Simulation summary

We ran r²SCAN on a Ga atom (with a share of the trapped electrons; neighbours O at 1.90, 1.90 and 1.94 Å; nearest metal Ga at 2.66 Å; 1.47 Å from the defect) at an O vacancy (charge 0; the missing O was bonded to 1 In and 2 Ga; nearest metals Ga at 1.5 Å, Ga at 1.7 Å, In at 2.2 Å, Ga at 3.5 Å and Ga at 3.6 Å) in non-crystalline In-Ga oxide of metal composition In:Ga = 1:5 (remark: not checked against measurements; a learned potential made the glass; with the core hole its sign may differ) and found that its Ga 1s XPS binding energy shift (initial-state approximation) referenced to the mean of all Ga sites in the defect-free film is 0.14 eV and its Ga 1s binding energy shift without final-state effects, relative to the same atom in the absence of the defect is 0.29 eV.
We ran r²SCAN on a Ga atom (bonded to 4 O; 3.71 Å from the defect) at an O vacancy (charge 0; the missing O was bonded to 3 Ga; nearest metals Ga at 1.3 Å, Ga at 1.8 Å, Ga at 2.9 Å, Zn at 3.4 Å and Ga at 3.5 Å) in non-crystalline Ga-Zn oxide of metal composition Ga:Zn = 2:1 (remark: not checked against measurements; a learned potential made the glass; includes a lasting rearrangement of the glass; with the core hole its sign may differ) and found that its Ga 1s XPS binding energy shift (initial-state approximation) referenced to the mean of all Ga sites in the defect-free film is 0.31 eV and its Ga 1s binding energy shift without final-state effects, relative to the same atom in the absence of the defect is 0.22 eV.